Calculated properties

compound & case & method & remark & result \\
\hline
substrate-free ZrO$_{2}$ film 6 cation layers thick, cut parallel to the (110) plane of the tetragonal P42/nmc crystal & planes indexed using lattice constants 3.6, 3.6, 5.2 Å, after adsorption of 1 NH$_{3}$ on each face of the 26 Å² cell & HSE06 on r²SCAN+rVV10 geometries & not checked against measurements; it may have no barrier to the lower form; sensitive to the arrangement of H; only metastable & absolute difference in E$_{vac}$ between the top and bottom surfaces 0.06 eV; IP − IP_bare (each from the bulk valence band edge and averaged over both faces) -1.43 eV \\
a free-standing (101) film of 3 cation layers cut from tetragonal (P42/nmc) HfO2 & indexed on a 3.6 × 3.6 × 5.2 Å cell, with 4 H2O taken up on each face per 45 Å² cell & r²SCAN on r²SCAN+rVV10 geometries & not checked against measurements; it may have no barrier to the lower form; sensitive to the arrangement of H; only metastable & absolute difference in E$_{vac}$ between the top and bottom surfaces 0.00 eV \\